Calculated properties

Crystal	Symmetry	Method	Result
hexagonal YGaO$_3$	P6$_3$cm, no. 185	DFT-r2SCAN	theoretical density 5.58 g/cm^3; energy above the convex hull of competing phases 38 meV/atom; cohesive energy of the solid 6.09 eV atom⁻¹
Rh$_2$ZrTe$_4$	C2/m, no. 12	r²SCAN+rVV10	theoretical density 7.83 g/cm^3; energy above the convex hull of competing phases 77 meV/atom; cohesive energy of the solid 4.57 eV atom⁻¹; D(E$_F$) 0.61 per eV per atom
Pt2B	P63/mmc	r²SCAN+rVV10	theoretical density 17.55 g/cm^3; energy above the convex hull of competing phases 83 meV/atom; cohesive energy of the solid 6.37 eV atom⁻¹; D(E$_F$) 0.61 per eV per atom
NaVN$_2$	P4/nmm, no. 129	DFT-r2SCAN	theoretical density 3.35 g/cm^3; energy above the convex hull of competing phases -53 meV/atom; cohesive energy of the solid 4.74 eV atom⁻¹